thallium bismuth sulfide (0001) [R-3m] with a sodium bromide (100) [Fm-3m] overlayer, lattice match 2 by r2SCAN+rVV10 with HSE06 band edges => barrier height for holes going from the film to the substrate -2.77 eV, barrier height for electrons going from the substrate to the film 2.17 eV
gallium phosphate (10-10) [P3_121] with an aluminum phosphate (10-10) [P3_121] overlayer, lattice match 2 by r2SCAN+rVV10 with HSE06 band edges => barrier height for holes going from the film to the substrate -0.327 eV, barrier height for electrons going from the substrate to the film 0.800 eV
hafnium oxide (001) [P4_2/nmc] with a zirconia(001) [P4_2/nmc] overlayer, lattice match 2 by r2SCAN+rVV10 with HSE06 band edges => barrier height for holes going from the film to the substrate 0.0542 eV, barrier height for electrons going from the substrate to the film -0.558 eV
Fm-3m Ar(100) on 4H SiC(11-20) by r2SCAN+rVV10 with HSE06 band edges => barrier height for holes going from the film to the substrate -4.76 eV, barrier height for electrons going from the substrate to the film 2.51 eV
Ca4P2O(001) [I4/mmm] with a KLaO2(0001) [R-3m] overlayer, lattice match 2 by r2SCAN+rVV10 with HSE06 band edges => barrier height for holes going from the film to the substrate 0.672 eV, barrier height for electrons going from the substrate to the film 3.77 eV
Fm-3m CaS(100) on P4/nmm LaOF(100), fit 3 by r2SCAN+rVV10 with HSE06 band edges => barrier height for holes going from the film to the substrate 2.13 eV, barrier height for electrons going from the substrate to the film -0.871 eV
magnesium selenide (100) [Fm-3m] with a magnesium oxide (100) [Fm-3m] overlayer, lattice match 2 by r2SCAN+rVV10 with HSE06 band edges => barrier height for holes going from the film to the substrate -1.53 eV, barrier height for electrons going from the substrate to the film 2.63 eV
zinc tin arsenide (100) [I-42d] with a sodium chloride (100) [Fm-3m] overlayer by r2SCAN+rVV10 with HSE06 band edges => barrier height for holes going from the film to the substrate -2.52 eV, barrier height for electrons going from the substrate to the film 3.52 eV
SnF3(111) [Fm-3m] with a vanadium pentoxide (001) [P2_1/m] overlayer by r2SCAN+rVV10 with HSE06 band edges => barrier height for holes going from the film to the substrate -2.03 eV, barrier height for electrons going from the substrate to the film -3.17 eV
magnesium cyanamide (01-12) [R-3m] with a scandium nitride (100) [Fm-3m] overlayer by r2SCAN+rVV10 with HSE06 band edges => barrier height for holes going from the film to the substrate 2.08 eV, barrier height for electrons going from the substrate to the film -2.03 eV
copper aluminum disulfide (101) [I-42d] with a silicon nitride (10-10) [P6_3/m] overlayer by r2SCAN+rVV10 with HSE06 band edges => barrier height for holes going from the film to the substrate -1.16 eV, barrier height for electrons going from the substrate to the film 1.49 eV
R-3 NiTiO3(0001) on P63mc CdSe(0001)A by r2SCAN+rVV10 with HSE06 band edges => barrier height for holes going from the film to the substrate -1.59 eV, barrier height for electrons going from the substrate to the film 1.12 eV
potassium manganese fluoride (110) [Pm-3m] with a potassium telluride (110) [Fm-3m] overlayer by r2SCAN+rVV10 with HSE06 band edges => barrier height for holes going from the film to the substrate 1.41 eV, barrier height for electrons going from the substrate to the film -0.887 eV
R-3c GaF3(01-12) on I-42d CuInSe2(101) by r2SCAN+rVV10 with HSE06 band edges => barrier height for holes going from the film to the substrate -5.80 eV, barrier height for electrons going from the substrate to the film 1.22 eV
KGa3(112) [I-4m2] with a strontium sulfide (100) [Fm-3m] overlayer by r2SCAN+rVV10 with HSE06 band edges => barrier height for holes going from the film to the substrate -2.04 eV, barrier height for electrons going from the substrate to the film 0.853 eV
gallium oxide (100) [C2/m] with a lithium bromide (100) [Fm-3m] overlayer by r2SCAN+rVV10 with HSE06 band edges => barrier height for holes going from the film to the substrate 1.09 eV, barrier height for electrons going from the substrate to the film 3.06 eV
zirconia(11-1) [P2_1/c] with a magnesium tungstate (11-1) [P2/c] overlayer by r2SCAN+rVV10 with HSE06 band edges => barrier height for holes going from the film to the substrate -0.880 eV, barrier height for electrons going from the substrate to the film -1.27 eV
sodium iodide (110) [Fm-3m] with an indium antimonide (110) [F-43m] overlayer, lattice match 3 by r2SCAN+rVV10 with HSE06 band edges => barrier height for holes going from the film to the substrate 2.29 eV, barrier height for electrons going from the substrate to the film -2.09 eV
indium phosphide (110) [F-43m] with a cesium chloride (110) [Pm-3m] overlayer by r2SCAN+rVV10 with HSE06 band edges => barrier height for holes going from the film to the substrate -2.90 eV, barrier height for electrons going from the substrate to the film 2.30 eV
bismuth oxyfluoride (001) [P4/nmm] with a tungsten trioxide (001) [P4/nmm] overlayer by r2SCAN+rVV10 with HSE06 band edges => barrier height for holes going from the film to the substrate -1.46 eV, barrier height for electrons going from the substrate to the film -4.00 eV
IGZO(11-20) [R3m] with a strontium chloride (111) [Fm-3m] overlayer by r2SCAN+rVV10 with HSE06 band edges => barrier height for holes going from the film to the substrate -0.428 eV, barrier height for electrons going from the substrate to the film 3.23 eV
P63/mmc Li3P(0001) on P63/mmc Na3P(0001) by r2SCAN+rVV10 with HSE06 band edges => barrier height for holes going from the film to the substrate 0.121 eV, barrier height for electrons going from the substrate to the film 0.249 eV
Fm-3m LiCl(100) on F-43m ZnTe(110) by r2SCAN+rVV10 with HSE06 band edges => barrier height for holes going from the film to the substrate -2.44 eV, barrier height for electrons going from the substrate to the film 3.42 eV
silicon diselenide (010) [Ibam] with a lithium sulfide (110) [Fm-3m] overlayer by r2SCAN+rVV10 with HSE06 band edges => barrier height for holes going from the film to the substrate 0.286 eV, barrier height for electrons going from the substrate to the film 1.95 eV
barium germanate (001) [P2_12_12_1] with an argon(100) [Fm-3m] overlayer by r2SCAN+rVV10 with HSE06 band edges => barrier height for holes going from the film to the substrate -4.40 eV, barrier height for electrons going from the substrate to the film 0.511 eV
Bi2TeO6(111) [Cmce] with a bismuth oxyselenide (103) [I4/mmm] overlayer by r2SCAN+rVV10 with HSE06 band edges => barrier height for holes going from the film to the substrate 1.64 eV, barrier height for electrons going from the substrate to the film -0.375 eV
cadmium sulfide (10-10) [P6_3mc] with a calcium sulfate (100) [Cmcm] overlayer, lattice match 2 by r2SCAN+rVV10 with HSE06 band edges => barrier height for holes going from the film to the substrate -2.42 eV, barrier height for electrons going from the substrate to the film 3.60 eV
barium orthovanadate (0001) [R-3m] with an AlInAs2(100) [P-4m2] [zincblende (110)] overlayer by r2SCAN+rVV10 with HSE06 band edges => barrier height for holes going from the film to the substrate 0.759 eV, barrier height for electrons going from the substrate to the film -3.18 eV
indium oxyfluoride (011) [Fddd] with a tin dioxide (110) [P4_2/mnm] overlayer by r2SCAN+rVV10 with HSE06 band edges => barrier height for holes going from the film to the substrate -0.298 eV, barrier height for electrons going from the substrate to the film -0.589 eV
P63mc AlN(0001)B on 4H SiC(0001)A, fit 3 by r2SCAN+rVV10 with HSE06 band edges => barrier height for holes going from the film to the substrate -2.46 eV, barrier height for electrons going from the substrate to the film 0.0410 eV
titanium dioxide (110) [P4_2/mnm] with a copper aluminum disulfide (101) [I-42d] overlayer by r2SCAN+rVV10 with HSE06 band edges => barrier height for holes going from the film to the substrate 2.20 eV, barrier height for electrons going from the substrate to the film 1.96 eV
boron carbide (010) [Cm] with a calcium chloride (010) [Pnnm] overlayer, lattice match 2 by r2SCAN+rVV10 with HSE06 band edges => barrier height for holes going from the film to the substrate -2.37 eV, barrier height for electrons going from the substrate to the film 0.894 eV